First-principles data

Within r2SCAN meta-GGA, an O atom (bonded to 3 Ga; 3.39 Å from the defect) at an O vacancy holding one H (charge -1; as H on metal; the missing O was bonded to 3 Ga; nearest metals Ga at 1.8 Å, Ga at 1.8 Å, Ga at 2.5 Å, Ga at 3.4 Å and Ga at 3.7 Å) in amorphous Ga-Zn-O with Ga:Zn = 5:1 (remark: not checked against measurements; a learned potential made the glass; metals trap two of the electrons; without the cell's charged background, about 0.2 eV higher per unit of positive charge; with the core hole its sign may differ) is found to have an initial-state O 1s binding-energy shift (relative to its element's mean in the defect-free film) of -0.34 eV and an initial-state O 1s binding-energy shift (relative to the same atom without the defect) of -0.14 eV. Within r2SCAN meta-GGA, an O atom (bonded to 2 Ga; to 3 Ga without the defect; 2.72 Å from the defect) at an O vacancy (charge 0; the missing O was bonded to 3 Ga; nearest metals Ga at 1.4 Å, Ga at 1.5 Å, Ga at 2.3 Å, Ga at 3.3 Å and Ga at 3.3 Å) in amorphous Ga2O3 (remark: not checked against measurements; a learned potential made the glass; with the core hole its sign may differ) is found to have an initial-state O 1s binding-energy shift (relative to its element's mean in the defect-free film) of 0.47 eV and an initial-state O 1s binding-energy shift (relative to the same atom without the defect) of 0.00 eV. Within r2SCAN meta-GGA, an O atom (bonded to 1 Ga and 2 Zn; 3.46 Å from the defect) at interstitial H (charge +1; as a hydroxyl; nearest metals Ga at 2.5 Å, Zn at 2.6 Å, Zn at 2.7 Å, Ga at 2.8 Å and Zn at 3.0 Å) in amorphous Ga-Zn oxide (Ga:Zn = 1:2) (remark: not checked against measurements; a learned potential made the glass; includes a lasting rearrangement of the glass; without the cell's charged background, about 0.2 eV higher per unit of positive charge; with the core hole its sign may differ) is found to have an initial-state O 1s binding-energy shift (relative to its element's mean in the defect-free film) of -0.22 eV and an initial-state O 1s binding-energy shift (relative to the same atom without the defect) of 0.00 eV. An O atom (bonded to 1 Ga and 2 Zn; 3.44 Å from the defect) at an O vacancy (charge 0; the missing O was bonded to 1 In and 2 Ga; nearest metals Ga at 1.6 Å, In at 1.7 Å, Ga at 2.8 Å, Ga at 3.2 Å and Ga at 3.6 Å) in amorphous 2:3:1 indium-gallium-zinc oxide was studied in r2SCAN meta-GGA (remark: not checked against measurements; a learned potential made the glass; includes a lasting rearrangement of the glass; with the core hole its sign may differ), where its initial-state O 1s binding-energy shift (relative to its element's mean in the defect-free film) equals -0.83 eV and its initial-state O 1s binding-energy shift (relative to the same atom without the defect) equals -0.01 eV. An O atom (bonded to 1 In, 1 Ga and 1 Zn; to 1 In, 2 Ga and 1 Zn without the defect; 3.09 Å from the defect) at an O vacancy (charge +2; the missing O was bonded to 1 In and 2 Ga; nearest metals Ga at 1.8 Å, In at 2.4 Å, Ga at 2.7 Å, Ga at 3.2 Å and In at 3.6 Å) in amorphous 1:1:2 indium-gallium-zinc oxide was studied in r2SCAN meta-GGA (remark: not checked against measurements; a learned potential made the glass; without the cell's charged background, about 0.2 eV higher per unit of positive charge; with the core hole its sign may differ), where its initial-state O 1s binding-energy shift (relative to its element's mean in the defect-free film) equals -0.40 eV and its initial-state O 1s binding-energy shift (relative to the same atom without the defect) equals -0.54 eV. An O atom (bonded to 1 Ga and 2 Zn; 3.93 Å from the defect) at an O vacancy (charge +2; the missing O was bonded to 2 Ga and 1 Zn; nearest metals Ga at 2.0 Å, Ga at 2.1 Å, Zn at 2.1 Å, Ga at 2.2 Å and Ga at 3.2 Å) in amorphous Ga-Zn-O with Ga:Zn = 1:1 was studied in r2SCAN meta-GGA (remark: not checked against measurements; a learned potential made the glass; includes a lasting rearrangement of the glass; without the cell's charged background, about 0.2 eV higher per unit of positive charge; with the core hole its sign may differ), where its initial-state O 1s binding-energy shift (relative to its element's mean in the defect-free film) equals -0.07 eV and its initial-state O 1s binding-energy shift (relative to the same atom without the defect) equals 0.30 eV. An O atom (bonded to 1 In and 2 Ga; to 2 In and 2 Ga without the defect; 2.62 Å from the defect) at interstitial H (charge +1; as a hydroxyl; nearest metals Ga at 2.5 Å, In at 2.5 Å, Ga at 2.7 Å, In at 2.7 Å and Ga at 3.0 Å) in amorphous In-Ga-O with In:Ga = 3:1 was studied in r2SCAN meta-GGA (remark: not checked against measurements; a learned potential made the glass; includes a lasting rearrangement of the glass; without the cell's charged background, about 0.2 eV higher per unit of positive charge; with the core hole its sign may differ), where its initial-state O 1s binding-energy shift (relative to its element's mean in the defect-free film) equals -0.45 eV and its initial-state O 1s binding-energy shift (relative to the same atom without the defect) equals -0.60 eV. Within r2SCAN meta-GGA, an O atom (bonded to 2 In and 1 Ga; 3.09 Å from the defect) at interstitial H (charge +1; as a hydroxyl; nearest metals Ga at 2.4 Å, In at 2.6 Å, Ga at 2.9 Å, In at 2.9 Å and In at 3.1 Å) in amorphous In-Ga-O with In:Ga = 2:1 (remark: not checked against measurements; a learned potential made the glass; without the cell's charged background, about 0.2 eV higher per unit of positive charge; with the core hole its sign may differ) is found to have an initial-state O 1s binding-energy shift (relative to its element's mean in the defect-free film) of -0.01 eV and an initial-state O 1s binding-energy shift (relative to the same atom without the defect) of 0.20 eV.